Simulation summary

| Crystal | Case | Method | Remark | Energy cost of releasing the etch product from the surface into the gas phase [eV] |
|---|---|---|---|---|
| fluorinated α-Al2O3(0001), with 15.3 F per nm² | reaction Al(OH)* + 2 F* → Al vacancy + AlF2(OH)(g) at a top Al atom (originally bonded to 3 O and 3 F), 1.37 nm² cell | rev-vdW-DF2//r2SCAN+rVV10 | not checked against measurements | 4.18 |
| fluorinated β-Ga2O3(010) with 11.6 F/nm² | reaction Ga(NMe2)* + 2 F* → Ga vacancy + GaF2(NMe2)(g) at a top Ga atom (originally bonded to 3 F and 2 O), 1.37 nm² cell | rev-vdW-DF2//r2SCAN+rVV10 | not checked against measurements; the surface is metastable, as it has a lower form | 4.73 |
| amorphous ZrF4 | reaction Zr(CH3)2* + 2 F* → Zr vacancy + ZrF2(CH3)2(g) at a top Zr atom (originally bonded to 6 F), 1.39 nm² cell | ωB97M-V//r2SCAN+rVV10 | not checked against measurements; one site of one small amorphous model | 2.84 |
| clean amorphous HfO2 surface | reaction Hf(CF3COO)4* + 4 H* (on O) → Hf vacancy holding 4 H + Hf(CF3COO)4(g) at a top Hf atom (originally bonded to 5 O), 1.19 nm² cell | rev-vdW-DF2//r2SCAN+rVV10 | not checked against measurements; a state may be metastable; crowded by its periodic images; one patch of a glass that a learned potential made | 3.65 |
| α-AlF3(01-12) with one added AlF3 unit | reaction AlI3* → AlI3(g) at the added Al atom (originally bonded to 5 F), 1.92 nm² cell | HSE06-D3(BJ)//r2SCAN+rVV10 | not checked against measurements; a state may be metastable | 2.71 |